Computed values

Sn2ZnBeAs4 (space group I-42m, #121)
functional: HSE
ΔEf: -0.25 eV/atom

Mg2SrN2 (space group P-3m1, #164), temperature: 300, mass of: Sr, mass: 24.3
functional: Boltzmann equation in the hybrid HSE06, with Sr's mass set to 24.3
⟨κl⟩ (300 K, BTE, HSE06, one element assigned a different mass): 14.05 W/mK
κL along the highest-κL direction with one element's mass modified (BTE, HSE06, 300 K): 15.01 W/mK
smallest principal value of the HSE06 BTE lattice thermal conductivity tensor at 300 K with the mass of one element artificially altered: 12.15 W/mK
lattice thermal conductivity anisotropy ratio κ_max/κ_min at 300 K (BTE, HSE06, one element's mass changed): 1.24
isotopically pure κ_lat at 300 K (orientational average, phonon BTE, HSE06, mass substitution on one element): 14.33 W/mK
mean frequency-normalised phonon broadening at 300 K from HSE06 Boltzmann transport with one element's atomic mass artificially changed: 1.65 %

2H-TaS2 (space group P63/mmc)
functional: r²SCAN, with independent particles
extinction coefficient k of the film at 365 nm: 1.03
refractive index n of the film at 365 nm: 3.44

Sr2GdCu3O7 (space group Pmmm)
functional: r²SCAN+U
cell volume per atom: 12.7 Å³/atom

gamma-Ni2SiO4
functional: r²SCAN+U with independent particles and r²SCAN+U's gap, at long wavelengths
static birefringence Δn (IPA): 0.005
independent-particle refractive index in the long-wavelength limit: 1.98
experimental value: Ni2SiO4 (orthorhombic, Pnma): refractive index = 1.976 (at 589 nm, least principal value)

Mn4BiLaO12 (space group P-31m, #162)
functional: r²SCAN+U
ΔEf: -2.02 eV/atom

Ga2BaAs2 (space group P21/c, #14)
functional: HSE
calculated Eg: 1.72 eV

Ti2SiC (space group P63/mmc)
functional: phonons alone in r²SCAN, at 300 K
r2SCAN electron mean free path at 300 K, including any spin-orbit correction: 7.8 nm
ρph(300 K) from r2SCAN with any SOC correction: 17.62 uOhm cm